V4WIr5 (P4/mmm) by DFT-r2SCAN => L* value 82, CIE 1976 a* coordinate -1, CIELAB b* -3, chroma C* 3
Rh4Y2Ge3Sb (P-4m2) by DFT-r2SCAN => L* value 75, CIE 1976 a* coordinate 3, CIELAB b* 8, chroma C* 8
Al2Au8Ge (C2/m) by DFT-r2SCAN => L* value 89, CIE 1976 a* coordinate 1, CIELAB b* 4, chroma C* 4
Nb4BC2 (Cmcm) by DFT-r2SCAN => L* value 78, CIE 1976 a* coordinate 2, CIELAB b* 6, chroma C* 6
PtBaGe (P213) by DFT-r2SCAN => L* value 72, CIE 1976 a* coordinate 0.00, CIELAB b* -2, chroma C* 2
Ru3Nb2Zr (P4/mmm) by DFT-r2SCAN => L* value 78, CIE 1976 a* coordinate 1, CIELAB b* -6, chroma C* 6
Ir4La2SbAs3 (P-4m2) by DFT-r2SCAN => L* value 73, CIE 1976 a* coordinate 0.00, CIELAB b* 4, chroma C* 4
InCu2Y (P63/mmc) by DFT-r2SCAN => L* value 72, CIE 1976 a* coordinate -3, CIELAB b* -1, chroma C* 3
AuPdHf (I4mm) by DFT-r2SCAN => L* value 70, CIE 1976 a* coordinate -5, CIELAB b* -5, chroma C* 7
Ga2Cu2Hf (P4/nmm) by DFT-r2SCAN => L* value 74, CIE 1976 a* coordinate 1, CIELAB b* 2, chroma C* 3
GaY2Si2 (C2/m) by DFT-r2SCAN => L* value 75, CIE 1976 a* coordinate 0.00, CIELAB b* 1, chroma C* 1
ZnMgBaSi2 (I-4m2) by DFT-r2SCAN => L* value 76, CIE 1976 a* coordinate -2, CIELAB b* -2, chroma C* 3
Zn4Ag8Ca (I4/mmm) by DFT-r2SCAN => L* value 92, CIE 1976 a* coordinate -1, CIELAB b* 2, chroma C* 2
Y4Ni3Rh (Pmm2) by DFT-r2SCAN => L* value 80, CIE 1976 a* coordinate 1, CIELAB b* 2, chroma C* 2
Au12Pt5Ba2 (R-3m) by DFT-r2SCAN => L* value 77, CIE 1976 a* coordinate 4, CIELAB b* 0.00, chroma C* 4
SnZn3Au4La2 (P-4m2) by DFT-r2SCAN => L* value 83, CIE 1976 a* coordinate 1, CIELAB b* 13, chroma C* 13